First-principles data

isolated system of one neutral xenon atom and one neutral cesium atom, lowest-energy state found, with respect to the isolated atoms by scalar-relativistic CCSD(T) (remark: not checked against measurements) → interaction potential at an internuclear distance of 1.5 Å 73.26 eV, interaction potential at an internuclear distance of 1.6 Å 55.45 eV, interaction potential at an internuclear distance of 1.8 Å 31.41 eV, interaction potential at an internuclear distance of 2 Å 17.76 eV, interaction potential at an internuclear distance of 2.2 Å 10.09 eV, interaction potential at an internuclear distance of 2.4 Å 5.705 eV